Simulation summary

Crystal; Space group; System; Theory; Remark; Result
TiBr4 on CH3-covered, Al-terminated Al3Ti(110) (CH3 coverage 7.1 nm⁻²); -; supercell area of 1.4 nm²; RPBE//rev-vdW-DF2; "the same calculation in rev-vdW-DF2 missed its lab check on clean surfaces; an adsorbed state may be short-lived; the layer has a lower arrangement that the search missed; the search may have missed a lower arrangement of the layer; the layer is metastable"; adsorption energy ΔE_ads (exothermic negative) 0.22 eV
indium zinc oxide (amorphous, 1 In per 2 Zn); -; "O atom (bonded to 4 Zn; 2.97 Å from the defect) at interstitial H (charge +1; as a hydroxyl; nearest metals Zn at 2.5 Å, In at 2.6 Å, Zn at 2.6 Å, Zn at 2.6 Å and In at 3.0 Å)"; DFT (r2SCAN); "not checked against measurements; a learned potential made the glass; includes a lasting rearrangement of the glass; without the cell's charged background, about 0.2 eV higher per unit of positive charge; with the core hole its sign may differ"; "initial-state O 1s core-level shift (CLS) from the mean O binding energy in the defect-free film -0.12 eV; initial-state O 1s core-level binding energy shift relative to the same atom in the defect-free structure -0.08 eV"
monoclinic HfO2; P21/c; In on Hf's site next to La on Hf's site, charge -1, spin 1/2, about C1 symmetry, nucleus: Hf with 7 O at 2.05 to 2.21 Å, 2.18 Å from the atom with the most spin; r²SCAN on HSE06 geometries; this charge is never the stable one; ∫(ρ↑ − ρ↓) dV over the atom's Voronoi cell -0.006 electrons
gaseous CoCp(PMe3); -; name: (cyclopentadienyl)(trimethylphosphine)cobalt; binary-encounter-Bethe (BEB) theory on Hartree-Fock orbitals with an ωB97M-V threshold; not checked against measurements; "total electron impact ionisation cross-section at 8 eV 0.334 Å²; total electron impact ionisation cross-section at 10 eV 1.27 Å²; total electron impact ionisation cross-section at 12 eV 2.35 Å²; total electron impact ionisation cross-section at 15 eV 4.44 Å²; total electron impact ionisation cross-section at 20 eV 9.52 Å²; total electron impact ionisation cross-section at 30 eV 17.5 Å²"